First-principles data

Calculations on the (111) surface of WO2 in Fm-3m (film 14.1 angstroms in thickness) with vdW-DF3-opt2 yield a mean density of states in a window of roughly ±0.2 eV centred on E_F of 1.338 states/eV per atom.
With r2SCAN meta-GGA, we obtain for a tin dopant on a gallium site (site 1 of 3) in Ga3Sc4Ge in Pmm2 (1/12 substitution) a unit-cell edge length a of 3.841 Å, a unit-cell edge length b of 4.076 Å, a lattice constant c of 10.18 Å, a mean dopant–neighbour distance over the 9 closest atoms of 2.908 Å and a relative change in volume per atom of 1.236 %.
Calculations on a 2D sheet of AlCrSe3 in Cmc21 (number of layers: 2) with PBEsol+DMFT yield a largest persistent d-electron local moment in the paramagnet of 3.258 μB and a maximum short-time (τ = 0) d-shell moment of 3.454 μB.
Calculations on a (100)-cut slab of AlAgZr (t ≈ 11 Å, outermost Ag atoms replaced with Pd) with GGA-PBEsol yield a mean nearest-neighbour distance of 2.721 Å, a thickness between the outermost atoms of 8.986 Å and a distance from a substituent to the closest unsubstituted atom of the slab of 2.505 Å.
Calculations on the (100) surface of Cd4MgS3Te2 in I-4m2 (film 6.5 angstroms in thickness) with HSE06 hybrid DFT yield an IP of 5.7 eV.
With r2SCAN meta-GGA, we obtain for a (10-10) film of Y3CuAl5 (about 12 Å thick (on the ordered crystal's own axes)) an E_vac − E_F of 3.4 eV.
With PET-OMat-S (machine-learned potential), we obtain for Ag3CuV6 in Amm2 an average volume per atom of 15 Å^3/atom.
With GGA-PBEsol, we obtain for neutral antisite tantalum on the titanium sublattice in Ti2TaSr3O9 in P-3m1 (45-atom host supercell) a mean density of states in a window of roughly ±0.4 eV centred on E_F of 0.196 states/eV per atom.
Calculations on the (100) surface of TiPt2Zn2 in C2/m (9.2 Å film) with r2SCAN+SOC yield a mean density of states in a window of roughly ±0.2 eV centred on E_F of 0.639 states/eV per atom.
Calculations on Lu3LaTe2SeS in Pm with PET-OMAD-S (machine-learned potential) yield a compression modulus of 64 GPa.
With GAM, we obtain for a neutral scandium-site vacancy (next to 12 Al, 1 Hf and 3 Sc) in Al8HfSc3 in Cm (36-atom cell, chemical potentials of the pure elements) (remark: doubtful: it includes the strain energy of another functional's geometry) an energy of formation of 4.8 eV.
With GGA-PBEsol, we obtain for LuY6LaSi8 in Cm a longitudinal acoustic velocity (polycrystalline average) of 5.763 km s⁻¹, an isotropic aggregate V_S of 3.458 km s⁻¹ and a Debye temperature derived from elastic moduli of 410.0 K.
Calculations on a neutral magnesium-site vacancy (site 1 of 2) in TaHf2Mg3N6 in C2/m (36-atom host supercell) with r2SCAN meta-GGA yield a mean density of states in a window of roughly ±0.4 eV centred on E_F of 0.101 states/eV per atom.
Calculations on the (001) surface of Mg2BN2Br in C2/c (12.2 Å film) with HSE12s yield a calculated band-gap energy of 4.3 eV.
Calculations on Fe2Ru2V3 in R-3m with GGA-PBEsol yield a formation enthalpy of -0.2 eV per atom.
With GGA-PBEsol, we obtain for a silver dopant on a zinc site in rock-salt ZnO in Fm-3m (1/16 substitution) (remark: doubtful) a total spin moment per cell of 0.312 μB and a maximum local spin moment of 0.099 μB.
With HISS, we obtain for SrHOBr in P63mc a calculated band-gap energy of 6.3 eV.
With DFT-LDA, we obtain for substitutional cadmium in body-centered cubic Na (1/32 substitution) (remark: doubtful: it includes the strain energy of another functional's geometry) a ΔE_sub of 0.0 eV.
With HSE06 hybrid DFT, we obtain for the (11-20) surface of CsMgTlCl6 in P312 (13.3 Å film) a mean nearest-neighbour distance of 2.579 Å, a separation of the film's two opposite outermost atomic planes of 13.16 Å and a shortest nearest-neighbor distance of 2.276 Å.
With HSE06+D3(BJ), we obtain for a bromine dopant on a sulfur site in Pt2SSeTe2 in P-3m1 (1/6 substitution) a mean density of states in a window of roughly ±0.4 eV centred on E_F of 0.277 states/eV per atom.
With optPBE-vdW, we obtain for the (010) surface of Ga2Ni2Sr in Fddd (film 7.8 angstroms in thickness) a mean density of states in a window of roughly ±0.2 eV centred on E_F of 0.578 states/eV per atom.
With GGA-PBEsol, we obtain for a tellurium dopant on a selenium site (site 1 of 5) in Cd4Mg2SSe5 in Pm (1/10 substitution) a ΔE_sub of 0.7 eV.
Calculations on WSnS4 in Cm with rVV10 (remark: without LO-TO splitting) yield a highest Γ-point phonon frequency of 371 cm-1.
With PET-OMat-S (machine-learned potential), we obtain for the (010) surface of Zr3ScY2N6 in C2/m (film 14.7 angstroms in thickness) a surface energy σ of 2.0 J m-2.